compound	case	functional	remark	log₁₀ of the uptake selectivity ratio, oxidized Cu over SiO2, at 250 °C	log₁₀ of the uptake selectivity ratio, oxidized Cu over SiO2, at 400 °C	log₁₀ of the uptake selectivity ratio, oxidized Cu over SiO2, at 550 °C
Cu2O(100) at a bridging OH coverage of 5.6 nm⁻² (a proxy for the native oxide on Cu) versus amorphous SiO2 at a surface OH coverage of 4.1 nm⁻²	initial uptake of MoCl5 with no inhibitor, precursor at 10 Pa	transition-state theory on r²SCAN+rVV10 (no better than guessing on published processes)	this method missed its lab check on sticking probabilities; first steps on ideal surfaces, not a film's selectivity; one patch of a glass that a learned potential made; the slab has a lower form; this approach missed its lab check on selectivity; uptake on SiO2 may be too low; uptake on oxidised Cu may be too high	1.0	1.8	2.2